compound & symmetry & case & functional & result \\
\hline
Sr6Pb12(OH)4S15I2 & C2/m & - & vdW-DF3-opt2 & volume 24.9 Å³/atom \\
CoZrSi & P-62m & (10-10) surface plane, NSP calculation & DFT (PBEsol) & surface energy 2.54 J/m2 \\